First-principles data

HSE gives GaInS2 in P2_1/m (+2.4% biaxial strain in (010), no Poisson relaxation) a lowest optical-branch frequency at the BZ center (negative for an imaginary mode) of 36.59 1/cm.
r²SCAN gives rock-salt CaO in Fm-3m ([110]–[001] shear strain: +4.5%) a lowest optical-branch frequency at the BZ center (negative for an imaginary mode) of 287.8 1/cm.
HSE gives cubic Mg2Si (+3% biaxial strain in (110), no Poisson relaxation) a lowest optical-branch frequency at the BZ center (negative for an imaginary mode) of 235.2 1/cm.
PET-OMat-S (machine-learned potential) predicts that CoPd5 in P-62m has a lowest optical-branch frequency at the BZ center (negative for an imaginary mode) of 91.84 1/cm.